Simulation summary

orthorhombic Nb2WMoSe8 (Imm2, #44), (010) plane strained biaxially by +1% / r²SCAN+rVV10 (remark: doubtful) / near-Fermi-level density of states (DOS, window half-width ≈ 0.4 eV) 0.378 states/eV per atom